First-principles data

Q: What does rev-vdW-DF2//r2SCAN+rVV10 give for the reaction RuO4 → RuO3* + O* at a full inhibitor layer of 3-hexyne (bound by hexyne → C6H9* + ½ H2; 2.8 per nm²), less one molecule per cell, on bare TiN(100) (1.78 nm² cell) (remark: not checked against measurements; its electronic state is in doubt; other bonds change too)?
A: The reaction energy from the separated reactants to the adsorbed products is -7.04 eV.